Calculations on Dion–Jacobson perovskite RbSr2Nb3O10 with r²SCAN yield a modulus of elasticity in shear of 33 GPa and a Young's modulus of 89 GPa.